Computed values

## orthorhombic Ta3N5 (Cmcm, no. 63), tungsten substitutional on tantalum, on the 8f site with 6 N neighbours at a mean 2.09 Å
DD-RSH-CAM results
distance from the W atom to its nearest neighbour, N (charge +1): 1.82 Å
displacement of the W atom from the lattice site (charge +1): 0.09 Å
distance from the W atom to its nearest neighbour, N (charge 0): 1.84 Å
displacement of the W atom from the lattice site (charge 0): 0.06 Å

## cubic BN, tungsten substitutional on boron
HSE06 results
distance from the W atom to its nearest neighbour, N (charge +2): 1.83 Å
displacement of the W atom from the lattice site (charge +2): 0.02 Å
distance from the W atom to its nearest neighbour, N (charge +1): 1.86 Å
displacement of the W atom from the lattice site (charge +1): 0.02 Å
distance from the W atom to its nearest neighbour, N (charge 0): 1.84 Å
displacement of the W atom from the lattice site (charge 0): 0.18 Å

## YAl3N4 (Cm), W on Al's site, an ordered alloy, on the 2a site with 4 N neighbours at a mean 1.96 Å
r²SCAN results
distance from the W atom to its nearest neighbour, N (charge +3): 1.86 Å
displacement of the W atom from the lattice site (charge +3): 0.08 Å
distance from the W atom to its nearest neighbour, N (charge +2): 1.87 Å
displacement of the W atom from the lattice site (charge +2): 0.06 Å
distance from the W atom to its nearest neighbour, N (charge 0): 1.85 Å
displacement of the W atom from the lattice site (charge 0): 0.43 Å

## GaAl7N8 (Cm), interstitial W, an ordered alloy
HSE06 results
distance from the W atom to its nearest neighbour, N (charge -2): 2.25 Å

## monoclinic InAl7N8 (Cm, no. 8), tungsten substitutional on aluminum, an ordered alloy, on the 4b site with 4 N neighbours at a mean 1.90 Å
HSE06 results
distance from the W atom to its nearest neighbour, N (charge +3): 1.85 Å
displacement of the W atom from the lattice site (charge +3): 0.05 Å
distance from the W atom to its nearest neighbour, N (charge +2): 1.89 Å
displacement of the W atom from the lattice site (charge +2): 0.09 Å
distance from the W atom to its nearest neighbour, N (charge +1): 1.98 Å
displacement of the W atom from the lattice site (charge +1): 0.18 Å

## wurtzite AlN (P63mc), interstitial W
HSE06 results
distance from the W atom to its nearest neighbour, N (charge +3): 2.06 Å
distance from the W atom to its nearest neighbour, N (charge +2): 2.07 Å
distance from the W atom to its nearest neighbour, N (charge +1): 2.18 Å
distance from the W atom to its nearest neighbour, N (charge 0): 2.20 Å

## wurtzite InN (P6_3mc, no. 186), tungsten substitutional on indium
DD-RSH-CAM results
distance from the W atom to its nearest neighbour, N (charge +3): 1.87 Å
displacement of the W atom from the lattice site (charge +3): 0.01 Å